Crystal, Symmetry, Theory, Longitudinal speed of sound in a polycrystal [km/s], Transverse speed of sound in a polycrystal [km/s], Elastic Debye temperature [K]
BaPt2CuAu2, Cccm, PBEsol, 3.635, 1.793, 223.3
Pt3Al, Pm-3m, EAM (force field), 4.390, 1.896, 258.5
triclinic RuOs2P12, P-1, PBEsol, 7.290, 4.333, 573.8
BaEuH2Cl2, Imma, vdW-DF2, 3.737, 2.082, 244.9
cubic CrAsSe, P213, MACE-MPA-0 (machine-learned potential), 4.429, 2.615, 320.9
PdRh4Pt3Ag4, Cm, PBEsol, 4.687, 2.326, 315.8
TaFeRhZn, F-43m, MACE-MPA-0 (machine-learned potential), 5.100, 2.352, 327.0
orthorhombic MoCuRu3Ni3, Pmm2, PBEsol, 5.991, 3.008, 433.8
cubic Pb2SiGeO6, Fm-3m, PBEsol, 6.179, 3.575, 535.7
orthorhombic Fe2Co2Pd4As3P, Fmm2, PBEsol, 5.160, 2.259, 321.4
cubic TiTaW2, F-43m, MACE-MPA-0 (machine-learned potential), 4.650, 2.168, 284.7
rock-salt SrS, Fm-3m, PET-MAD-S 1.6 (machine-learned potential), 5.287, 3.135, 341.9
cubic LiTaCoAl, F-43m, HSE06, 6.052, 3.627, 512.0
orthorhombic MnIr5, Cmmm, PBEsol, 5.575, 3.301, 455.6
monoclinic Mg2CdHgZn2Te6, C2, PBEsol, 3.377, 1.662, 175.3
MoMnFeAl, F-43m, MACE-MPA-0 (machine-learned potential), 6.262, 3.221, 460.1
orthorhombic In2Al5GaSb2As6, Fmm2, PET-OMat-S (machine-learned potential), 4.726, 2.680, 297.3
Sr5CaSn10, Amm2, PBEsol, 3.371, 1.928, 205.9
orthorhombic YLuInSc3Pd6, Imm2, PBEsol, 4.388, 2.068, 263.2
monoclinic W2CoRuCu3Ni, C2/m, r2SCAN, 5.090, 2.392, 343.7
monoclinic Rb6Tl3AsP2, C2, PBEsol, 2.349, 1.238, 123.1
orthorhombic AlIn2As3, Cmc21, PBEsol, 4.451, 2.420, 270.8
cubic LiLuNiGe, F-43m, PET-OMat-S (machine-learned potential), 4.350, 2.485, 334.1
orthorhombic HfTa4Ti3Si4, Amm2, PBEsol, 5.916, 3.534, 464.1
tetragonal Li2YLuS4, I-4m2, PBEsol, 5.149, 3.066, 376.6
monoclinic AlGa4P2As3, Cm, PET-OMAD-S+D3(BJ) (machine-learned potential), 5.265, 2.937, 352.7
monoclinic CsRb2Cr3Se6, Cm, PBEsol, 4.011, 2.286, 261.1
Ba3Sr3Ir3Al2Ga, Cm, PBEsol, 2.450, 1.140, 118.5
monoclinic FeCo3Ni2, C2/m, PBEsol, 6.254, 3.251, 494.0
orthorhombic Fe2Co5Si, Pbam, PBEsol, 6.382, 3.288, 500.1
orthorhombic MgZn5GeO8, Immm, PBEsol, 6.479, 3.351, 514.8
orthorhombic In3AlSbP2As, Ima2, PET-OMAD-S+D3(BJ) (machine-learned potential), 4.388, 2.261, 254.4